| Crystal | Symmetry | System | Theory | Remark | Result |
|---|---|---|---|---|---|
| Hf2Pt2InBi | No. 122 | - | r2SCAN | - | lattice parameter a 6.409 angstrom; c-axis length 12.85 angstrom |
| Sr2TiTaO6 | No. 225 | - | r2SCAN | - | lattice parameter a 7.949 angstrom |
| cubic perovskite BaMoO3 | Pm-3m | Ce substituting for Ba, 12.5% Ce | PBEsol | - | lattice parameter a 4.006 angstrom; mean dopant–neighbour distance over the 12 closest atoms 2.758 angstrom; lattice volume change on a per-atom basis -0.750 % |
| MnAl12 | No. 204 | Fe dopant on a Mn site, 1/4 substitution | r2SCAN | - | lattice parameter a 7.411 angstrom; mean dopant–neighbour distance over the 12 closest atoms 2.645 angstrom; lattice volume change on a per-atom basis -0.142 % |
| thortveitite-type Mn2P2O7 | - | Fe dopant on a Mn site, 1/8 substitution | r2SCAN | not the ground state | lattice parameter a 6.634 angstrom; cell length b 8.565 angstrom; c-axis length 4.529 angstrom; mean dopant–neighbour distance over the 6 closest atoms 2.152 angstrom; lattice volume change on a per-atom basis -0.504 % |
| Pt2Te3 | No. 166 | Ni dopant on a Pt site (next to 6 Te), 1/16 substitution | r2SCAN | - | lattice parameter a 4.011 angstrom; c-axis length 53.07 angstrom; mean dopant–neighbour distance over the 6 closest atoms 2.621 angstrom; lattice volume change on a per-atom basis -0.608 % |
| Cd6SSe4Te | No. 8 | - | r2SCAN | - | lattice parameter a 16.11 angstrom; cell length b 4.361 angstrom; c-axis length 10.36 angstrom |
| Hf2Zr2VS10 | No. 156 | - | r²SCAN+D3(BJ) | - | lattice parameter a 3.594 angstrom; c-axis length 28.88 angstrom |